Calculated properties

According to r2SCAN on r2SCAN+rVV10 geometries, a C atom (in C8H24N4Ta; bonded to 3 H and N; one of 8 alike) of the adsorbed product of the step O-H* + Ta(NMe2)5 → O-Ta(NMe2)4* + HNMe2 on OH-terminated m-HfO₂(1̄11) (terminal OH: 2.3 nm⁻², bridging OH: 2.3 nm⁻²) (coverage 0.76 per nm²) (remark: the product may have lower forms) has a Bader charge of C (ground state) of 0.39 e, a Bader charge of C (with the core hole, counting its charge) of -0.73 e, an adsorbate's gain of Bader electrons with the core hole (which overstates the charge transfer) of 0.15 and a range of the initial-state C 1s shifts over the like atoms (highest less lowest) of 0.43 eV.
According to ωB97X-D3(BJ), the gas-phase proton-transfer reaction SiHF₂N(CH₃)₂ + HF → SiF₃N(CH₃)₂ + H₂ has an activation entropy at 298 K and 1 bar (from separated reactants, singlet path) of -153.7 J/(mol K) and a zero-point contribution to the activation enthalpy (from separated reactants, singlet path) of 1.3 kJ/mol.